Computed values

Compound; Symmetry; System; Functional; Remark; Workfunction [eV]
LaCu2; -; (110) film, about 13 Å thick; BEEF-vdW; -; 3.36
YAuSi; P-6m2; (11-20) surface, 4.3 Å film; LDA; -; 4.20
Hf2 Te3; #148; (10-10)-oriented surface, thickness t = 7.9 Å; r2SCAN; -; 4.48
Ag2 Al1; #8; (010)-oriented surface, thickness t = 4.4 Å; HSE06; -; 4.37
Ca5 Ga1 Zn4; #123; (101)-oriented surface, thickness t = 14.2 Å; r2SCAN+SOC; -; 3.20
Zr2PtPdGa2; P-6m2; (11-20) surface, 11.2 Å film; r2SCAN+SOC; -; 4.57
Al4 La1 Nb2; #139; (100)-oriented surface, thickness t = 3.5 Å; HSE03; -; 4.36
Mn4 Rh1 Ta5; #123; (101)-oriented surface, thickness t = 11.8 Å; r2SCAN+rVV10; -; 4.11
Nb1 Pt1 S2 Se2; #6; isolated sheet, 2 ML; optB88-vdW; doubtful; 5.15
Co6 Ga5 Ge1; #65; (010)-oriented surface, thickness t = 6.0 Å; PBEsol; -; 4.96
C3 Ti2 V2; #12; (001)-oriented surface, thickness t = 9.9 Å; r2SCAN; -; 3.75
Ni4 Sc5 Zn1; #123; (101)-oriented surface, thickness t = 12.4 Å; r2SCAN; -; 3.74
Au2 Pd8 Te1; #12; (110)-oriented surface, thickness t = 11.6 Å; OFR2; -; 4.82
ordered SrMg₀.₈Zn₀.₂; #123; (101)-oriented surface, thickness t = 15.9 Å; r2SCAN; -; 2.85
Ge1 Ir1 Y1; #62; (110)-oriented surface, thickness t = 3.6 Å; r2SCAN; -; 3.59
Ga1 Mg1 Ni1 Sr1; #160; (11-20)-oriented surface, thickness t = 8.5 Å; r2SCAN; -; 3.25
WPd5Cu4; P4/mmm; (101) surface, 11.0 Å film; r2SCAN; -; 4.63
Al1 Cs1 H2; #63; (100)-oriented surface, thickness t = 8.9 Å; vdW-DF3-opt2; -; 2.79
As1 Au1 Ca1; -; slab model of the (11-20) surface, approximately 11 Å thick, indexed in the ordered unit cell, with Bi on the outermost As sites; HSE06; doubtful; 3.60
Hf1 Si1 Ti1; #62; (010)-oriented surface, thickness t = 7.3 Å; r2SCAN; -; 3.76
CaNbB4; P6/mmm; (11-20) surface, 7.7 Å film; HSE12s; -; 3.52
MgAu8Ga2; C2/m; (110) surface, 7.7 Å film; MS0; -; 5.00
Ga1 Si2 Y2; #71; (100)-oriented surface, thickness t = 6.0 Å; HSE06; -; 3.46
Co2NiCu2; R-3m; (10-11) surface, 4.3 Å film; PBEsol; -; 4.66
Ge1 Ta2; #62; (100)-oriented surface, thickness t = 13.6 Å; PBEsol; -; 3.68
AgTeF6; Fm-3m; (110) surface, 9.1 Å film; r2SCAN+SOC; doubtful; 6.41
Ga1 Nb1; #141; (001)-oriented surface, thickness t = 19.7 Å; PBEsol; -; 4.06
Cu1 La1 Ni1 Si2; -; slab model of the (100) surface, approximately 8 Å thick, indexed in the ordered unit cell, with Au on the outermost Cu sites; HISS+SOC; -; 4.02
L12 MnNi₃; #221; (311)-oriented surface, thickness t = 4.2 Å; vdW-DF; -; 4.28
Ba1 In2 Y1; #123; (110)-oriented surface, thickness t = 11.0 Å; r2SCAN+SOC; -; 3.05
Mg2AuAg; -; (110) film, about 9 Å thick; PBEsol+SOC; doubtful; 4.08
V2AlN; P63/mmc; (11-20) surface, 7.1 Å film; r2SCAN; -; 3.78